DFT results

[PBEsol+SOC] ErPt5 [P6/mmm]: magnetic moment = 0.40 μB per atom
[LDA (VWN)] c-BP: calculated band gap = 1.19 eV; vs expt.: band gap = 2.1 eV
[HSE06] KLa2NbO6 [#12], under biaxial strain of +1% in the (001) plane: longest distance from K to its first shell of neighbours = 3.083 Å, strain normal to the (001) plane = -0.752 %
[r2SCAN+D3(BJ)-ATM] CuAg [#191]: formation energy = 0.27 eV per atom
[r2SCAN] TaRhIrAl [#47]: bulk modulus = 250 GPa
[SCAN] antiperovskite Ti3AlC, +0.75% [110] uniaxial strain: volume = 14.5 Å³ per atom
[vdW-DF-cx] Zn2Mg2SeTe3 [#160]: calculated band gap = 1.55 eV
[PBEsol+SOC] TiRhAg2 [#139]: density of states within about 0.2 eV of the Fermi level = 0.421 states/eV per atom, mean Fermi velocity = 3.999 10⁵ m/s
[optPBE-vdW] Pb2SnSeTe2 [#5]: calculated band gap = 0.37 eV
[r2SCAN] GeSi4C5 [#44] (remark: without LO-TO splitting): highest zone-center phonon = 895 cm⁻¹
[PBEsol] RhCu3 [#65]: bulk modulus = 196 GPa
[LC-ωPBE] Li2SiSSe2 [Imm2]: bulk modulus = 41 GPa
[r2SCAN+D3(BJ)] Na2CdSnS4 [#82], under +3.38% shear between [110] and [001]: calculated band gap = 2.43 eV
[PBEsol] Al4AsBi3 [#25]: formation energy = 0.00 eV per atom
[PBE0-1/3] Cd2OS [#62]: calculated band gap = 2.34 eV
[BEEF-vdW] CoIn2 [#123]: lowest optical phonon at the zone centre (negative if imaginary) = 70.68 cm⁻¹